DFT results

Task: estimate the r2SCAN meta-GGA result for an In atom (with a share of the trapped electrons; neighbours O at 2.15, 2.25, 2.50 and 2.52 Å; nearest metal Zn at 2.70 Å; 2.47 Å from the defect) at an O vacancy holding one H (charge -1; as H on metal; the missing O was bonded to 1 In, 1 Ga and 1 Zn; nearest metals Zn at 1.6 Å, Ga at 2.0 Å, In at 2.5 Å, Ga at 3.2 Å and Zn at 3.7 Å) in a-InGaZnO4 (low density, 4.75 g/cc) (remark: a learned potential made the glass; metals trap two of the electrons, and in HSE06 such forms are almost never as stable as charge +1).
Answer: number of s electrons gained within the atom's sphere on introducing the defect 0.21

Task: estimate the r2SCAN meta-GGA result for an In atom (with a share of the trapped electrons; neighbours O at 2.23, 2.36 and 2.37 Å; nearest metal Ga at 3.01 Å; 3.85 Å from the defect) at interstitial H (charge -1; as a hydroxyl; nearest metals Ga at 2.4 Å, Ga at 2.5 Å, Ga at 2.5 Å, Ga at 2.7 Å and In at 3.3 Å) in amorphous oxide with a metal composition of In:Ga:Zn = 1:3:2 (remark: a learned potential made the glass; it may ionize in a larger cell; metals trap two of the electrons, and in HSE06 such forms are almost never as stable as charge +1).
Answer: number of s electrons gained within the atom's sphere on introducing the defect 0.36

Task: estimate the r2SCAN meta-GGA result for an In atom (with a share of the trapped electrons; neighbours O at 2.15, 2.15, 2.22 and 2.28 Å; nearest metal Ga at 2.67 Å; 2.69 Å from the defect) at interstitial H (charge -1; as a hydroxyl; nearest metals Ga at 2.4 Å, In at 2.4 Å, In at 2.7 Å, Ga at 2.9 Å and In at 2.9 Å) in amorphous oxide with a metal composition of In:Ga:Zn = 5:1:3 (remark: a learned potential made the glass; the structure isn't a minimum in HSE06; metals trap two of the electrons, and in HSE06 such forms are almost never as stable as charge +1; includes a lasting rearrangement of the glass).
Answer: number of s electrons gained within the atom's sphere on introducing the defect 0.13

Task: estimate the r2SCAN meta-GGA result for a Ga atom (with a share of the trapped electrons; neighbours O at 1.83, 1.85 and 1.92 Å; nearest metal Zn at 2.51 Å; 1.6 Å from the defect) at an O vacancy holding one H (charge -1; as H on metal; the missing O was bonded to 2 Ga and 2 Zn; nearest metals Ga at 1.5 Å, Ga at 1.6 Å, Zn at 1.9 Å, Zn at 2.4 Å and Zn at 2.9 Å) in a-GaZnO (Ga:Zn = 1:1) (remark: a learned potential made the glass; metals trap two of the electrons, and in HSE06 such forms are almost never as stable as charge +1).
Answer: number of s electrons gained within the atom's sphere on introducing the defect 0.05

Task: estimate the r2SCAN meta-GGA result for an In atom (with a share of the trapped electrons; neighbours O at 2.14, 2.15, 2.20 and 2.34 Å; nearest metal Ga at 2.69 Å; 1.87 Å from the defect) at an O vacancy holding one H (charge -1; as H on metal; the missing O was bonded to 1 In, 1 Ga and 2 Zn; nearest metals Ga at 1.5 Å, In at 1.9 Å, Zn at 2.2 Å, In at 3.0 Å and In at 3.6 Å) in amorphous oxide with a metal composition of In:Ga:Zn = 2:1:2 (remark: a learned potential made the glass; metals trap two of the electrons, and in HSE06 such forms are almost never as stable as charge +1).
Answer: number of s electrons gained within the atom's sphere on introducing the defect 0.10

Task: estimate the r2SCAN meta-GGA result for an In atom (with a share of the trapped electrons; neighbours O at 2.12, 2.13, 2.13 and 2.14 Å; nearest metal In at 2.89 Å; 2.88 Å from the defect) at interstitial H (charge -1; as a hydroxyl; nearest metals Zn at 2.4 Å, Zn at 2.4 Å, Ga at 2.5 Å, Zn at 2.6 Å and Ga at 2.8 Å) in amorphous In-Ga-Zn oxide (In:Ga:Zn = 4:2:3) (remark: a learned potential made the glass; it may ionize in a larger cell; metals trap two of the electrons, and in HSE06 such forms are almost never as stable as charge +1).
Answer: number of s electrons gained within the atom's sphere on introducing the defect 0.06

Task: estimate the r2SCAN meta-GGA result for a Zn atom (with a share of the trapped electrons; neighbours O at 1.93, 2.05 and 2.06 Å; nearest metal Zn at 2.50 Å; 3.02 Å from the defect) at interstitial H (charge -1; as a hydroxyl; nearest metals Ga at 2.3 Å, Zn at 2.4 Å, Zn at 2.5 Å, Zn at 2.6 Å and Zn at 2.6 Å) in amorphous oxide with a metal composition of In:Ga:Zn = 1:3:6 (remark: a learned potential made the glass; metals trap two of the electrons, and in HSE06 such forms are almost never as stable as charge +1; includes a lasting rearrangement of the glass).
Answer: number of s electrons gained within the atom's sphere on introducing the defect 0.05

Q: What does r2SCAN meta-GGA give for a Ga atom (with a share of the trapped electrons; neighbours O at 1.84, 1.98 and 2.01 Å; nearest metal Zn at 2.45 Å; 1.68 Å from the defect) at an O vacancy (charge 0; the missing O was bonded to 1 In, 1 Ga and 1 Zn; nearest metals Zn at 1.5 Å, Ga at 1.7 Å, In at 2.1 Å, Ga at 2.9 Å and Zn at 3.5 Å) in amorphous oxide with a metal composition of In:Ga:Zn = 2:1:1 (remark: a learned potential made the glass)?
A: The number of s electrons gained within the atom's sphere on introducing the defect is 0.09.

Q: What does r2SCAN meta-GGA give for an In atom (with a share of the trapped electrons; neighbours O at 2.19, 2.23, 2.27, 2.34 and 2.53 Å; nearest metal In at 2.77 Å; 3.47 Å from the defect) at interstitial H (charge -1; as a hydroxyl; nearest metals In at 2.5 Å, In at 2.6 Å, In at 2.8 Å, In at 2.8 Å and Zn at 3.4 Å) in amorphous oxide with a metal composition of In:Ga:Zn = 10:1:1 (remark: a learned potential made the glass; it may ionize in a larger cell; metals trap two of the electrons, and in HSE06 such forms are almost never as stable as charge +1)?
A: The number of s electrons gained within the atom's sphere on introducing the defect is 0.14.

Q: What does r2SCAN meta-GGA give for an In atom (with a share of the trapped electrons; neighbours O at 2.08, 2.12, 2.19, 2.20 and 2.34 Å; nearest metal Ga at 3.07 Å; 2.19 Å from the defect) at an O vacancy holding one H (charge -1; as H on metal; the missing O was bonded to 3 In; nearest metals In at 1.5 Å, In at 2.2 Å, Ga at 2.5 Å, In at 2.7 Å and In at 3.5 Å) in amorphous oxide with a metal composition of In:Ga:Zn = 3:1:2 (remark: a learned potential made the glass; it may ionize in a larger cell; metals trap two of the electrons, and in HSE06 such forms are almost never as stable as charge +1; includes a lasting rearrangement of the glass)?
A: The number of s electrons gained within the atom's sphere on introducing the defect is 0.05.

Task: estimate the r2SCAN meta-GGA result for an In atom (with a share of the trapped electrons; neighbours O at 2.10, 2.29 and 2.31 Å; nearest metal In at 3.26 Å; 1.68 Å from the defect) at an O vacancy holding one H (charge -1; as H on metal; the missing O was bonded to 1 In, 1 Ga and 1 Zn; nearest metals In at 1.7 Å, In at 2.0 Å, In at 2.3 Å, Zn at 2.3 Å and Zn at 3.7 Å) in amorphous oxide with a metal composition of In:Ga:Zn = 5:1:6 (remark: a learned potential made the glass; the structure isn't a minimum in HSE06; metals trap two of the electrons, and in HSE06 such forms are almost never as stable as charge +1).
Answer: number of s electrons gained within the atom's sphere on introducing the defect 0.14

Q: What does r2SCAN meta-GGA give for a Ga atom (with a share of the trapped electrons; neighbours O at 1.86, 1.89 and 1.90 Å; nearest metal In at 2.64 Å; 2.92 Å from the defect) at an O vacancy holding one H (charge -1; as H on metal; the missing O was bonded to 2 In and 1 Ga; nearest metals In at 1.8 Å, In at 2.2 Å, Ga at 2.9 Å, Ga at 3.2 Å and Ga at 3.2 Å) in a-InGaO (In:Ga = 2:1) (remark: a learned potential made the glass; it may ionize in a larger cell; metals trap two of the electrons, and in HSE06 such forms are almost never as stable as charge +1)?
A: The number of s electrons gained within the atom's sphere on introducing the defect is 0.09.

Task: estimate the r2SCAN meta-GGA result for a Zn atom (with a share of the trapped electrons; neighbours O at 1.96, 2.07 and 2.09 Å; nearest metal In at 2.61 Å; 3.09 Å from the defect) at interstitial H (charge -1; as a hydroxyl; nearest metals In at 2.7 Å, In at 2.7 Å, In at 2.9 Å, In at 3.1 Å and Zn at 3.1 Å) in a-InZnO (In:Zn = 1:1) (remark: a learned potential made the glass; it may ionize in a larger cell; metals trap two of the electrons, and in HSE06 such forms are almost never as stable as charge +1; includes a lasting rearrangement of the glass).
Answer: number of s electrons gained within the atom's sphere on introducing the defect 0.06

Q: What does r2SCAN meta-GGA give for an In atom (with a share of the trapped electrons; neighbours O at 2.24, 2.31, 2.34, 2.36 and 2.47 Å; nearest metal Zn at 3.04 Å; 3.02 Å from the defect) at interstitial H (charge -1; as a hydroxyl; nearest metals In at 2.7 Å, In at 2.7 Å, In at 3.0 Å, In at 3.3 Å and In at 3.5 Å) in amorphous oxide with a metal composition of In:Ga:Zn = 3:1:1 (remark: a learned potential made the glass; it may ionize in a larger cell; metals trap two of the electrons, and in HSE06 such forms are almost never as stable as charge +1)?
A: The number of s electrons gained within the atom's sphere on introducing the defect is 0.18.

Task: estimate the r2SCAN meta-GGA result for an In atom (with a share of the trapped electrons; neighbours O at 2.11, 2.13 and 2.17 Å; nearest metal Zn at 2.63 Å; 1.23 Å from the defect) at an O vacancy (charge 0; the missing O was bonded to 1 In and 2 Zn; nearest metals In at 1.2 Å, Zn at 2.3 Å, Zn at 2.4 Å, In at 3.0 Å and Zn at 3.1 Å) in amorphous In-Ga-Zn oxide (In:Ga:Zn = 2:1:3) (remark: a learned potential made the glass; includes a lasting rearrangement of the glass).
Answer: number of s electrons gained within the atom's sphere on introducing the defect 0.16

Q: What does r2SCAN meta-GGA give for an In atom (with a share of the trapped electrons; neighbours O at 2.08, 2.17, 2.34 and 2.34 Å; nearest metal In at 2.73 Å; 3.35 Å from the defect) at an O vacancy holding one H (charge -1; as H on metal; the missing O was bonded to 1 Ga and 3 Zn; nearest metals Zn at 1.7 Å, Zn at 1.8 Å, Zn at 2.3 Å, Ga at 2.8 Å and In at 3.5 Å) in amorphous oxide with a metal composition of In:Ga:Zn = 1:2:1 (remark: a learned potential made the glass; metals trap two of the electrons, and in HSE06 such forms are almost never as stable as charge +1)?
A: The number of s electrons gained within the atom's sphere on introducing the defect is 0.14.

Q: What does r2SCAN meta-GGA give for a Zn atom (with a share of the trapped electrons; neighbours O at 1.92 and 2.00 Å; nearest metal Ga at 2.34 Å; 4.21 Å from the defect) at an O vacancy holding one H (charge -1; as H on metal; the missing O was bonded to 2 Ga and 1 Zn; nearest metals Ga at 1.7 Å, Zn at 1.8 Å, Ga at 2.5 Å, Zn at 3.1 Å and Zn at 3.3 Å) in a-GaZnO (Ga:Zn = 1:5) (remark: a learned potential made the glass; metals trap two of the electrons, and in HSE06 such forms are almost never as stable as charge +1)?
A: The number of s electrons gained within the atom's sphere on introducing the defect is 0.13.

Task: estimate the r2SCAN meta-GGA result for a Zn atom (with a share of the trapped electrons; neighbours O at 1.92, 1.98 and 2.05 Å; nearest metal In at 2.58 Å; 2.47 Å from the defect) at interstitial H (charge -1; as a hydroxyl; nearest metals Zn at 2.4 Å, Zn at 2.5 Å, Ga at 2.5 Å, Ga at 2.8 Å and In at 3.2 Å) in amorphous oxide with a metal composition of In:Ga:Zn = 1:1:4 (remark: a learned potential made the glass; it may ionize in a larger cell; metals trap two of the electrons, and in HSE06 such forms are almost never as stable as charge +1; includes a lasting rearrangement of the glass).
Answer: number of s electrons gained within the atom's sphere on introducing the defect 0.06

Q: What does r2SCAN meta-GGA give for an In atom (with a share of the trapped electrons; neighbours O at 2.30, 2.31, 2.53 and 2.61 Å; nearest metal In at 2.99 Å; 3.05 Å from the defect) at interstitial H (charge -1; as a hydroxyl; nearest metals Ga at 2.4 Å, In at 2.4 Å, Zn at 2.5 Å, Zn at 2.7 Å and In at 3.1 Å) in amorphous In-Ga-Zn oxide (In:Ga:Zn = 2:2:1) (remark: a learned potential made the glass; metals trap two of the electrons, and in HSE06 such forms are almost never as stable as charge +1; includes a lasting rearrangement of the glass)?
A: The number of s electrons gained within the atom's sphere on introducing the defect is 0.35.

Task: estimate the r2SCAN meta-GGA result for an In atom (with a share of the trapped electrons; neighbours O at 2.20, 2.21, 2.27, 2.30 and 2.32 Å; nearest metal Zn at 2.91 Å; 2.67 Å from the defect) at interstitial H (charge -1; as a hydroxyl; nearest metals Zn at 2.3 Å, Zn at 2.5 Å, In at 2.7 Å, In at 2.9 Å and In at 2.9 Å) in a-InZnO (In:Zn = 2:1) (remark: a learned potential made the glass; it may ionize in a larger cell; metals trap two of the electrons, and in HSE06 such forms are almost never as stable as charge +1; includes a lasting rearrangement of the glass).
Answer: number of s electrons gained within the atom's sphere on introducing the defect 0.07

Q: What does r2SCAN meta-GGA give for a Ga atom (with a share of the trapped electrons; neighbours O at 1.86, 1.88 and 1.93 Å; nearest metal Ga at 2.45 Å; 1.53 Å from the defect) at an O vacancy (charge 0; the missing O was bonded to 3 Ga; nearest metals Ga at 1.5 Å, Ga at 1.9 Å, Ga at 2.5 Å, Ga at 3.1 Å and Ga at 3.5 Å) in amorphous Ga-Zn oxide (Ga:Zn = 5:1) (remark: a learned potential made the glass)?
A: The number of s electrons gained within the atom's sphere on introducing the defect is 0.08.

Task: estimate the r2SCAN meta-GGA result for a Ga atom (with a share of the trapped electrons; neighbours O at 1.86, 1.89 and 1.90 Å; nearest metal In at 2.59 Å; 2.46 Å from the defect) at interstitial H (charge -1; as a hydroxyl; nearest metals Ga at 2.5 Å, In at 2.6 Å, In at 2.9 Å, Ga at 3.0 Å and In at 3.1 Å) in a-InGaO (In:Ga = 3:1) (remark: a learned potential made the glass; metals trap two of the electrons, and in HSE06 such forms are almost never as stable as charge +1).
Answer: number of s electrons gained within the atom's sphere on introducing the defect 0.07

Task: estimate the r2SCAN meta-GGA result for a Zn atom (with a share of the trapped electrons; neighbours O at 1.91, 2.02 and 2.07 Å; nearest metal Zn at 2.58 Å; 1.79 Å from the defect) at an O vacancy (charge 0; the missing O was bonded to 1 In and 3 Zn; nearest metals Zn at 1.7 Å, Zn at 1.8 Å, Zn at 2.1 Å, In at 2.2 Å and Zn at 2.9 Å) in amorphous In-Zn oxide (In:Zn = 1:5) (remark: a learned potential made the glass; it may ionize in a larger cell).
Answer: number of s electrons gained within the atom's sphere on introducing the defect 0.05

Q: What does r2SCAN meta-GGA give for an In atom (with a share of the trapped electrons; neighbours O at 2.14, 2.27, 2.31 and 2.50 Å; nearest metal In at 2.93 Å; 2.01 Å from the defect) at an O vacancy (charge 0; the missing O was bonded to 2 In and 1 Ga; nearest metals In at 2.0 Å, In at 2.4 Å, Ga at 2.6 Å, Zn at 3.1 Å and In at 3.8 Å) in amorphous oxide with a metal composition of In:Ga:Zn = 1:1:2 (remark: a learned potential made the glass)?
A: The number of s electrons gained within the atom's sphere on introducing the defect is 0.24.